HSE predicts that Re(Zn) in ordered Mg0.5Zn0.5O (Pmc21, orthorhombic) (an ordered alloy) has a lowest charge state that is stable of 0.00 e.